Formula; Symmetry; Case; Functional; Remark; Result
L12 Fe3Ga; -; under uniaxial strain of +1.5% in the [111] direction, other dimensions fixed; optPBE-vdW; -; net magnetic moment 1.75 μB per atom
TaFeGa5; P4/mmm; -2.25% biaxial strain parallel to (001); optPBE-vdW; doubtful: the k-mesh, or the interpolation on it, may be too coarse; density of states within about 0.2 eV of the Fermi level 0.441 states/eV per atom